monolayer BiTeBr stacked on monolayer MoSi<sub>2</sub>N<sub>4</sub> by r2SCAN+rVV10 → binding energy between the layers 13.8 meV Å⁻², d<sub>int</sub> 3.34 Å, interface dipole barrier 0.0637 eV
MgO (100) (Fm-3m)/Cs<sub>2</sub>O (10-14) (R-3m) stack, coincidence cell 3 by r2SCAN+rVV10 → separation work 0.595 J/m^2, shortest interatomic distance across the interface 2.07 Å, potential step due to the interface dipole 2.46 eV
Co<sub>2</sub>Si (101) (Pnma)/K<sub>2</sub>Te (110) (Fm-3m) stack, coincidence cell 2 by r2SCAN+rVV10 (remark: this method failed a lab check: work of separation) → separation work 1.09 J/m^2
film of TlBiS<sub>2</sub> (10-14) (R-3m) on ZnGa<sub>2</sub>O<sub>4</sub> (100) (Fd-3m) by r2SCAN+rVV10 with HSE06 band edges → valence-band edge of the film above that of the substrate 3.24 eV, conduction-band edge of the film above that of the substrate -0.779 eV
RbCl (100) (Fm-3m)/AlTaO<sub>4</sub> (010) (Pbcn) stack by r2SCAN+rVV10 → separation work 0.842 J/m^2, shortest interatomic distance across the interface 2.53 Å, potential step due to the interface dipole -2.07 eV
film of KCuO<sub>2</sub> (010) (Cmcm) on Ge<sub>2</sub>Sb<sub>2</sub>Te<sub>5</sub> (0001) (P-3m1) by r2SCAN+rVV10 with HSE06 band edges → valence-band edge of the film above that of the substrate -0.779 eV, conduction-band edge of the film above that of the substrate 1.83 eV
film of AgScO<sub>2</sub> (0001) (R-3m) on MoSe<sub>2</sub> (0001) (P6<sub>3</sub>/mmc) by r2SCAN+rVV10 with HSE06 band edges → valence-band edge of the film above that of the substrate 0.382 eV, conduction-band edge of the film above that of the substrate 2.50 eV
interface of Zn<sub>0.3125</sub>Hg<sub>0.6875</sub>Te with Cd<sub>0.875</sub>Mg<sub>0.125</sub>Se<sub>0.375</sub>Te<sub>0.625</sub> grown on CdTe(001) by HSE06 + spin-orbit coupling → conduction-band edge of the second layer above that of the first layer 0.538 eV, valence-band edge of the first layer above that of the second layer 0.519 eV, computed E<sub>g</sub>(first layer) 0.176 eV, computed E<sub>g</sub>(second layer) 1.23 eV